Simulation summary

| Formula | Symmetry | System | Method | Remark | Result |
|---|---|---|---|---|---|
| ordered Hf0.5Zr0.5O2 | Pc | Si–H defect pair (Si_Hf–H_i), polar orthorhombic phase, Hf and Zr in alternate (001) planes, charge -1, C1 symmetry, local vibrational mode: the 2nd highest of 6, a bend or wag of H across its bond to Si | HSE06 at r²SCAN's lattice | - | harmonic wavenumber 955 cm^-1 |
| the reaction Ru(C6H6)(chd)* → Ru(chd)* + C6H6* on Ru(0001) precovered with 7.5 H per nm² | - | 1.59 nm² cell, chd: 1,3-cyclohexadiene | harmonic transition-state theory on optB88-vdW//rev-vdW-DF2 | the same calculation in rev-vdW-DF2 missed its lab check on clean surfaces' barriers; the path may rise further; any barrier to entering the layer is left out; only an estimate, as no saddle converged; may be too fast, as any rise to the separated fragments isn't counted | log10(s_r) at 300 °C, with s_r the reactive sticking coefficient without blocking by the layer -0.1 |
| Ta_3 on graphene | - | most stable configuration found, no reaction with the surface | r²SCAN+rVV10 | this method missed its lab check | E_b/n relative to isolated adatoms (positive = attractive) 2.51 eV; ΔE for detaching one adatom to infinite separation on the surface 4.59 eV; formation energy per metal atom (reference: bulk metal) 4.04 eV; E_b/n relative to isolated gas-phase atoms (positive = bound) 4.26 eV |
| P2(a) → 2 P(a) step on a Mo3Si(110) slab with Si termination | - | - | harmonic transition-state theory on optB88-vdW//rev-vdW-DF2 | the same calculation in rev-vdW-DF2 missed its lab check on barriers | log10 of the reverse rate constant in s⁻¹ at 300 °C, per site at unit coverages 8.3 |
| an O vacancy in amorphous In-Ga oxide (In:Ga = 1:1) | - | 180-atom sample no. 7, Fermi level at the conduction band minimum, against ½O2 | DD-PBE0 | a learned potential made the glass; not checked against measurements; corrected for the glass's own relaxation | E_form,min + E_mig (long-range), charge +2 4.17 eV |
| W(100) slab with a single Cl-for-W substitution at 3.1 Å depth | - | - | RPBE on rescaled rev-vdW-DF2 geometries | the same calculation in rev-vdW-DF2 missed its lab check on pure metals | Cl-for-W substitutional energy with μ(Cl) = E(HCl, gas) − ½E(H2, gas) and μ(W) = E(solid W) per atom 5.38 eV; segregation energy relative to the equivalent site 4.6 Å below the surface (negative if this site is favored) -0.48 eV |
| gaseous CF3Cl | - | name: chlorotrifluoromethane | CCSD(T)//ωB97X-D3(BJ) | not checked against measurements; spin-contaminated | VDE of the anion (substantial bond elongation) 3.11 eV |
| adsorbate-free Cu (111) facet | - | Br atom (bonded to 3 Cu of the surface) of reacted BBr3 (split into BBr2 (on Cu) and Br (on Cu)), surface coverage 1.14 nm⁻² | r²SCAN+rVV10 | other products may be lower | smallest r(Br–Cu) to a substrate atom 2.49 Å; longest Br–Cu bond length to the surface 2.54 Å; height h above the top non-H atom of the adsorbate-free slab 2.1 Å |
| tantalum(III) nitride (TaN) | P-6m2 | unsupported nanowire of diameter 0.46 nm with its axis along [10-10], made, 8 atoms/cell, cell formula Ta4N4, 300 K, I ∥ wire axis | PBEsol + non-self-consistent spin-orbit coupling on rescaled r²SCAN geometries | not checked against measurements; partly reconstructed from the ideal cut | ballistic conductance G_b with E_F shifted by -0.2 eV 0.0185 G₀; ballistic conductance G_b with E_F shifted by -0.1 eV 0.0004 G₀; ballistic conductance G_b with E_F shifted by +0.1 eV 0.0009 G₀; ballistic conductance G_b with E_F shifted by +0.2 eV 0.0418 G₀ |
| monoclinic zirconium(IV) oxide | P21/c | Cu substituting for Zr (Cu_Zr), most favourable atomic arrangement for each defect charge | r2SCAN | not checked against measurements | (3−/2−) triple acceptor level above the valence band 3.31 eV; ∂(ε(-2/-3) − E_VBM)/∂P 44 meV/GPa; d(E_C − E_T)/dp, -2/-3 level -44 meV/GPa |
| Si adatom on Si-terminated fluorite CoSi2(311) | - | bulk-truncated surface, most stable termination | RPBE + transition-state theory with r²SCAN vibrations | the same calculation in r2SCAN missed its lab check on pure metals' adatoms; the vibrations may not be converged with the k-points; this ideal face wouldn't be stable in equilibrium | log10 D_defect (cm²/s) at 300 °C, ⊥ [0-11] -8.1 |
| HfO2(-111) (monoclinic, hydroxylated, 2.3 terminal OH nm⁻² + 2.3 bridging OH nm⁻²) | - | O atom (in C3H9HfNO; bonded to H and Hf, and to Hf of the surface) of the adsorbed product of the step (O)2Hf(NEtMe)2* + H2O → (O)2Hf(NEtMe)(OH)* + HNEtMe (earlier: Hf(NEtMe)4 binds at O-H and loses NEtMe as HNEtMe, then the grafted group loses NEtMe as HNEtMe to another O-H), surface coverage 0.76 nm⁻² | PBEsol ΔSCF on r²SCAN+rVV10 geometries | not checked against measurements; the product may have lower forms | oxygen 1s core-electron binding energy shift (ΔCEBE) from O bonded to 2 H in gaseous H2O -3.27 eV |